Calculated properties

crystal  symmetry  case  method  lowest q = 0 optical phonon frequency ν_opt (minus sign if imaginary) [1/cm]
δ-titanium(II) hydride  Fm-3m, No. 225  uniaxial strain ∥ [111]: +1.2%  GGA-PBEsol  1129